Ti(OMe)4 adsorbed on Si(100)-(2×1), with one Cl on each dimer atom, coverage 0.85 per nm², intact by HSE06-D3//r²SCAN+rVV10 (remark: not checked against measurements; counts from the monomer, though the vapour can be largely dimers; at best metastable, as a reacted form is lower in r2SCAN+rVV10) -> energy of adsorption, negative when adsorption is favorable -0.54 eV
reaction Al(iPr-amd)Cl2* → Al(iPr-amd)Cl* + Cl* on Al/Ni-terminated NiAl(110), iPr-amd: N,N'-diisopropylacetamidinate by harmonic transition-state theory on RPBE//rev-vdW-DF2 -> log10 of the reverse rate constant in s⁻¹ at 300 °C, per site at unit coverages 7.4, log10 of the reactive sticking coefficient at 300 °C -15.8